r2SCAN gives ReRuOsB₆ (Pmn2₁) a magnetic moment of 0.00 μ_B/atom.
r²SCAN+U gives Rb₆Ni₅O₉(O₂) (P1̄) a calculated density of 3.68 g/cc and a formation energy ΔEcp relative to the most competing phases of 51 meV per atom.
r2SCAN predicts that the K₅O(001) surface (Pmmn) has a work function of 2.33 eV.
r2SCAN predicts that the fergusonite yttrium niobate(010) surface (C2/c) has a surface energy σ of 0.80 J m-2.
r2SCAN predicts that the (100) surface of Ta6InSb (Pm-3) has a work function of 4.19 eV.
r2SCAN gives Ti6CN5 (C2/m) an electrical resistivity at 300 K of 19.9 μΩ·cm.
r²SCAN+rVV10 predicts that GaGeAsSe (R3m) has a mean atomic volume of 24.8 Å3/atom.
Boltzmann equation in PET-OMat, on a structure that the potential relaxed and DFT didn't gives Tl₂PbVO₄ (P2₁/m) (temperature: 300) a MLIP-BTE ⟨κ_lat⟩ at 300 K of 0.82 W m⁻¹ K⁻¹, a highest principal lattice thermal conductivity at 300 K from the Peierls–Boltzmann equation with a machine-learned force field of 1.33 W m⁻¹ K⁻¹, a lowest directional lattice thermal conductivity at 300 K from the Boltzmann transport equation with a machine-learning interatomic potential of 0.39 W m⁻¹ K⁻¹, a max/min LTC anisotropy at 300 K (MLIP-BTE) of 3.40, a mean lattice contribution to the thermal conductivity at 300 K with all elements monoisotopic (Boltzmann equation, machine-learnt potential) of 0.82 W m⁻¹ K⁻¹ and a mode-averaged relative phonon linewidth ⟨Γ/ω⟩ (MLFF + BTE, 300 K) of 7.43 %.
r2SCAN gives TiNb₄MoAlSn (Pmm2) a calculated density of 7.85 g/cc, a formation energy ΔEcp relative to the most competing phases of 76 meV per atom, an E_coh of 5.58 eV atom⁻¹ and a N(EF) of 1.09 per eV per atom.
r²SCAN+U predicts that the Y₄Ni₃ZrO₁₄(112̄0) surface (R3̄m) (nonmagnetic calculation) has a surface energy σ of 1.57 J m-2.
r²SCAN+U gives cupric oxide (Pnma) an E_f of -0.77 eV atom⁻¹. As measured, CuO (monoclinic, C2/c) has a formation enthalpy of -157.3 kJ/mol, or -0.8152 eV/atom.
r2SCAN predicts that the NbRe₄N₃(0001) surface (P6̄m2) has a work function of 5.72 eV.
r2SCAN predicts that NiSc₄N₃ (P4/nmm) (remark: the magnetic order is undecided) has a maximum local magnetic moment of 0.18 μ_B, a volume magnetization μ0M of 0.05 T, a magnitude of the spin polarization at the Fermi level of 7 % and a ferromagnetic stabilization energy relative to the lowest competing magnetic order of 0.0 meV per magnetic atom.
PBEsol, with the gap widened to HSE06's predicts that HfBr2 (P63/mmc) (carriers: holes) has a high-frequency dielectric constant with the band gap corrected to the HSE06 value of 8.8 and a static relative permittivity εr with the bandgap opened to match HSE06 of 9.0.
HSE06 predicts that Sr₄SnO₆ (R3̄c) has a magnetic moment of 0.00 μ_B/atom.
r²SCAN+U predicts that LiCr(CO₃)₂ (R3̄) (remark: the magnetic order is undecided) has a maximum local magnetic moment of 2.48 μ_B, a volume magnetization μ0M of 0.39 T and a ferromagnetic stabilization energy relative to the lowest competing magnetic order of 0.0 meV per magnetic atom.
Boltzmann equation in r²SCAN, with W's mass set to 96 predicts that CaWN₂ (P6₃/mmc) (temperature: 300, mass of: W, mass: 96.0) has an orientation-averaged phonon thermal conductivity at 300 K from the Boltzmann transport equation using r²SCAN and a modified mass for one element of 67.10 W m⁻¹ K⁻¹, a maximum directional κL at 300 K from the r2SCAN phonon Boltzmann transport equation with one element's mass modified of 82.41 W m⁻¹ K⁻¹, a lattice thermal conductivity along the least conductive direction at 300 K (BTE, r2SCAN, one element's atomic mass modified) of 36.49 W m⁻¹ K⁻¹, a r2SCAN-BTE phonon thermal conductivity anisotropy factor (highest/lowest direction) at 300 K after changing the atomic mass of one element of 2.26, a direction-averaged κL at 300 K without isotope scattering (r2SCAN phonon BTE, modified atomic mass for one element) of 73.36 W m⁻¹ K⁻¹ and a mean fractional linewidth ⟨Γ/ω⟩ at T = 300 K from the phonon BTE (r2SCAN, one element assigned a different mass) of 0.33 %.
r2SCAN gives Ba₃Ga₂N₄ (Pnna) a magnetic moment of 0.00 μ_B/atom.
r2SCAN gives Ti₄VN₅ (I4/m) a calculated density of 5.52 g/cc, a formation energy ΔEcp relative to the most competing phases of 7 meV per atom, an E_coh of 6.55 eV atom⁻¹ and a N(EF) of 0.27 per eV per atom.
harmonic phonons in HSE06 (with PBEsol+U's Born charges) predicts that Ba4SrFeW2O12 (C2/m) (element: Sr) has a lowest zone-center optical phonon frequency (HSE06, imaginary shown as negative) of 50 cm⁻¹, a HSE06 hybrid-functional frequency of the top Gamma-point mode excluding the LO shift of 846 cm⁻¹, a HSE06 frequency of the lowest cell-doubling zone-boundary mode (imaginary modes shown as negative) of 39 cm⁻¹, a largest imaginary phonon frequency (HSE06, given as negative, 0 if none) of 0 cm⁻¹, a highest HSE06 phonon frequency of 846 cm⁻¹ and a HSE06 mean phonon frequency ⟨ω⟩ of 290 cm⁻¹.
r²SCAN+U gives La₃NdNi₂Ti₂O₁₂ (P1̄) a calculated density of 6.60 g/cc and a formation energy ΔEcp relative to the most competing phases of 12 meV per atom.
r2SCAN gives Cu2GaBS4 (I-4) an E_f of -0.57 eV atom⁻¹.
r2SCAN predicts that Pd₂Ag₁₁Zn₇ (P4/mmm) has a phonon-limited resistivity at 300 K along the most conductive direction (r2SCAN) of 8.12 μΩ·cm, a maximum-to-minimum directional resistivity ratio from the r²SCAN functional of 1.06, a Ziman resistivity ρe-ph at T = 77 K (r²SCAN) of 1.74 μΩ·cm, a r2SCAN phonon-limited TCR at 300 K of 0.345 % per K, a Drude mean free time of electrons at 300 K from the r2SCAN functional of 11.4 fs and an unscreened plasma frequency ωp from the r²SCAN functional of 7.13 eV.
r²SCAN+rVV10 gives Ho₄SnTe₃ (I4/mmm) a mean atomic volume of 28.6 Å3/atom.